Task: estimate the PBEsol result for Pt-site Ni (next to 11 Pt and 1 Ti) in Pt8 Ti1 (space group I4/mmm, no. 139) (4.17% Ni-doped).
Answer: unit-cell parameter a 8.274 Å, unit-cell parameter c 3.876 Å, average bond length at the dopant site (12 nearest neighbors) 2.738 Å and lattice volume change on a per-atom basis -0.945 %

Q: What does B3LYP give for HfZrO₄ (HZO) (space group Pban, no. 50)?
A: The calculated band gap is 6.19 eV.

Q: What does rVV10 give for a neutral Se vacancy (site 3 of 6) in S2 Se6 W1 Zr3 (space group P3m1, no. 156) (relative to the pure elements, supercell of 36 atoms)?
A: The formation enthalpy is 2.29 eV.

Task: estimate the r2SCAN result for the (001) surface of CaI2 (space group Pnnm) (9.1 Å film).
Answer: mean nearest-neighbour (NN) spacing 3.040 Å, separation of the film's two opposite outermost atomic planes 7.362 Å and shortest nearest-neighbor distance 3.007 Å

Q: What does PET-OMat-S (machine-learned potential) give for Fe4 S1 Te7 (space group R3, no. 146)?
A: The Hill-averaged shear modulus GH is 68.75 GPa, the VRH Young's modulus is 168.7 GPa, the ω_max(Γ) of the simulation cell is 275.6 cm⁻¹, the ΔE_mix vs. Pa3̄ FeTe₂ and Pa3̄ FeS₂ is 59.33 meV atom⁻¹, the ν_VRH is 0.227 and the longitudinal sound velocity vl (polycrystalline) is 4.923 km s⁻¹.

Q: What does PBEsol give for the (100) face of Al1 Ga1 O3 (space group Pmn2₁, no. 31) (thickness t = 10.7 Å) (remark: doubtful: the cells may differ in a second way, such as a distortion that only some of them made, so their differences needn't come from the stated change)?
A: The specific surface energy is 1.16 J/m².

Q: What does LDA give for the (100) face of Al1 Ga2 Li3 O6 (space group C2/m, no. 12) (thickness t = 8.6 Å)?
A: The ionization potential (IP) is 5.51 eV.

Q: What does r2SCAN give for the (11-20) surface of CaCdGeP2 (space group P63mc) (5.9 Å film) (remark: doubtful: the gap is so narrow that the bands may be crossed or inverted)?
A: The calculated lowest direct bandgap is 0.094 eV.